{"compound": "Ba4NiO5", "space_group": "Immm", "method": "r2SCAN+U", "total magnetic moment per atom [Bohr magnetons per atom]": 0.00}
{"compound": "Cr2SiO5", "space_group": "P-1", "method": "r2SCAN", "density [g/cm3]": 4.41, "ΔE vs. competing phases [meV atom⁻¹]": 21, "E_coh per atom [eV atom⁻¹]": 5.86}
{"compound": "BiSbS3", "space_group": "Pnma", "method": "a photodiode's simulation (drift-diffusion, with HSE06's gap and carriers and r2SCAN's spectrum)", "photodetector bandwidth [GHz]": 0.79, "bandwidth-efficiency product [GHz]": 0.03, "photocurrent density at saturation [A/cm²]": 830.9, "photodiode quantum efficiency (QE) at 850 nm [%]": 3}
{"compound": "ReB3 (rhenium triboride)", "space_group": "P63/mmc", "method": "r2SCAN", "enthalpy of formation [eV atom⁻¹]": -0.03}
{"compound": "ScAgSi2O6", "space_group": "C2/c", "method": "r2SCAN", "total magnetic moment per atom [Bohr magnetons per atom]": 0.00}
{"compound": "kagome SnCo", "method": "r2SCAN", "compression modulus [GPa]": 111}
{"compound": "SnHfO4", "space_group": "P2/c", "system": "temperature: 300, grain: 20", "method": "Boltzmann equation in the hybrid HSE06", "average lattice thermal conductivity at 300 K from the Boltzmann transport equation (HSE06) [W/m-K]": 16.40, "phonon thermal conductivity κph in the direction where it is lowest, from the Boltzmann equation with HSE06 at 300 K [W/m-K]": 13.37, "ratio of maximum to minimum directional lattice thermal conductivity at 300 K from the Boltzmann transport equation with HSE06": 1.40, "mean frequency-normalised phonon linewidth at 300 K from HSE06 Boltzmann transport [%]": 1.09, "κC/(κP + κC) at 300 K (phonon BTE, HSE06) [%]": 1.92, "HSE06 mean lattice thermal conductivity κ_lat at 300 K including boundary scattering in 20 nm grains [W/m-K]": 5.3}
{"compound": "CuCeLaO4", "space_group": "P3m1", "method": "r2SCAN+U", "compression modulus [GPa]": 128}